## B_Si defect near the polar-face SiO2/4H-SiC interface, 1.5 Å into the amorphous SiO2 from interface 2, the C face, (000-1), of 4H-SiC against SiO2, at a site bonded to 1 C + 3 O
r²SCAN results
remark: one site in one model; one charge is only metastable; the same calculation in HSE06 missed its lab check
transition level above valence band of 4H-SiC (+1/0): -0.16 eV